HfZrO4 in Pc, vacancy of Hf next to a vacancy of O, polar orthorhombic phase, Hf and Zr in alternate (001) planes, charge -3, spin 1/2, on the O site with 2 Hf and 1 Zr at a mean 2.11 Å, about C1 symmetry, nucleus: Zr with 6 O at 2.02 to 2.28 Å, with the most spin
functional: DFT-HSE06
remark: not checked against measurements
quadrupole interaction constant eQV_zz/h for zirconium-91: -58.3 MHz
EFG asymmetry parameter η: 0.39

gas-phase ligand-exchange reaction TiBr$_4$ + SiH$_2$Cl$_2$ → TiHBr$_3$ + SiHBrCl$_2$
functional: transition-state theory with Eckart tunneling on ωB97M-V//ωB97X-D3(BJ)
remark: not checked against measurements; part of the path wasn't followed, so the barrier may be higher
log10 of the per-collision reaction probability at 100 °C in the high-pressure limit: -21.1
log10 of the per-collision reaction probability at 200 °C in the high-pressure limit: -17.7
log10 of the per-collision reaction probability at 300 °C in the high-pressure limit: -15.6
log10 of the per-collision reaction probability at 400 °C in the high-pressure limit: -14.0